formula	symmetry	system	theory	result
GaAlNP	P-4m2	Pb substituting for Al, 1 in 8	r2SCAN	average DOS within approximately ±0.4 eV of the Fermi level 0.063 states/eV per atom
W$_{2}$RuCuAl$_{4}$	#25	neutral V$_\text{Cu}$ center, 32-atom cell, μ$_{i}$ = μ$_{i}$(pure element)	PET-OMAD-S (machine-learned potential)	formation energy 1.27 eV